Crystal  Symmetry  Case  Functional  Remark  Result
amorphous In-Ga-Zn-O (In:Ga:Zn = 1:1:4)  -  Zn atom (bonded to 4 O; 3.60 Å from the defect) at interstitial H (charge -1; as H on metal; nearest metals Zn at 1.7 Å, In at 2.0 Å, Zn at 2.8 Å, In at 3.3 Å and Zn at 3.4 Å)  DFT-r2SCAN  such values missed their lab check; a learned potential made the glass; usually not the lowest form at this charge  quadrupole coupling C_Q of ⁶⁷Zn 30.4 MHz; field-gradient asymmetry η 0.56
TaC (tantalum(IV) carbide)  Fm-3m  free-standing (100) slab, 0.67 nm thick,, 3 atomic layers, 300 K, current along [001]  PBEsol on rescaled r2SCAN geometries  not checked against measurements  ballistic conductance per width (Fermi level shifted by -0.2 eV) 7.37 G₀/nm; ballistic conductance per width (Fermi level shifted by -0.1 eV) 7.57 G₀/nm; ballistic conductance per width (Fermi level shifted by +0.1 eV) 7.95 G₀/nm; ballistic conductance per width (Fermi level shifted by +0.2 eV) 8.11 G₀/nm
α-aluminum(III) oxide  R-3c  complex of La on the Al site and Ge on the Al site (La(Al)–Ge(Al)), charge -1, atom: Al with 6 O at 1.90 to 1.94 Å, 3.2 Å from the defect  PBEsol ΔSCF on r2SCAN geometries  such values missed their lab check, which had only other elements  core-level Al 2p binding-energy shift (relative to the perfect crystal) -0.54 eV
NbAl3 (niobium trialuminide)  I4/mmm  Cl diffusing interstitially, in the fastest direction, within the (001) plane  r2SCAN + harmonic transition-state theory  not checked against measurements; most of the impurity would be trapped at vacancies, so a measured diffusivity would be lower  log10 of the diffusivity in m²/s (100 °C) -16.2; log10 of the diffusivity in m²/s (400 °C) -12.0; log10 of the diffusivity in m²/s (800 °C) -10.1; activation energy of diffusion (Arrhenius slope at 400 °C) 0.69 eV; log10 of the diffusion prefactor D0 in m²/s (400 °C) -6.9